NdTiSbO6 (P-1), gap: HSE06, wavelength: 589, thickness: 500; r2SCAN with independent particles and HSE06's gap; difference in optical absorption threshold between polarizations 0.23 eV; α(589 nm) 0.00 per μm; theoretical maximum solar cell efficiency for a film 500 nm thick 0.0 %; ε∞ (IPA) 4.01; Abbe number (νd) 30.9
titanium disulfide (Pnma); r2SCAN+rVV10; modulus of rigidity (G) 42 GPa; modulus of elasticity 101 GPa